Task: estimate the DFT (PBEsol) result for the (100) face of Cu₃InSe₄ (I4̄2m) (film thickness 5.6 Å).
Answer: E_vac − E_VBM 4.84 eV

Task: estimate the r²SCAN+SOC result for a silver-for-palladium substitution (site 1 of 4) in PtPd₉Zn₂ (P4/mmm) (1 in every 36 substituted) (remark: doubtful: it includes the strain energy of another functional's geometry).
Answer: substitution energy 0.10 eV

Q: What does r²SCAN+SOC give for the (110) face of Co₂AlSi (P4/mmm) (film thickness 3.8 Å) (remark: doubtful)?
A: The WF is 4.83 eV.

Q: What does rVV10 give for Pd4Se2Te5S (P1)?
A: The crystallographic density Dx is 7.263 g/cm³, the average nearest-neighbor distance ⟨dNN⟩ is 2.671 Å, the lattice constant a is 6.538 Å, the lattice parameter b is 6.601 Å, the c-axis length is 6.641 Å and the mean shortest distance from S to any other atom is 2.532 Å.

Task: estimate the r2SCAN meta-GGA result for B substituting for N (site 2 of 3) in Nb5WC3N3 (P3m1) (1 in 12).
Answer: substitution energy 2.37 eV

Q: What does WC give for Ca₂PdZn₄Si₃ (P4̄m2)?
A: The density of states within about 0.4 eV of the Fermi energy is 0.322 states/eV per atom.

Q: What does r²SCAN+rVV10 give for a boron-for-germanium substitution in NaGaGeS₄ (I4̄) (1 in every 4 substituted)?
A: The net μ_spin per cell is 1 μ_B and the max. atomic spin moment ms is 0.114 μ_B.

Q: What does DFT (PBEsol) give for the (110) face of ScPtAgZn (F4̄3m) (film thickness 9.0 Å)?
A: The WF is 4.18 eV.

Task: estimate the DFT (PBEsol) result for a neutral phosphorus self-interstitial in BaPt₂P₂ (I4/mmm) (25 atoms per supercell, pure elements as reference).
Answer: formation energy 1.59 eV

Task: estimate the r2SCAN meta-GGA result for a hafnium-for-lanthanum substitution in monoclinic lanthanum tantalate (P2₁/c) (1 in every 4 substituted) (remark: doubtful).
Answer: substitution energy 2.26 eV

Task: estimate the DFT (PBEsol) result for the (010) face of Ba₂SrIn₂As₄ (C2/m) (film thickness 6.5 Å).
Answer: specific surface energy 0.63 J/m²

Task: estimate the MACE-MPA-0 (machine-learned potential) result for Cd₂Hg₄Zn₆Te₅Se₇ (C2).
Answer: formation energy from the elements -0.46 eV/atom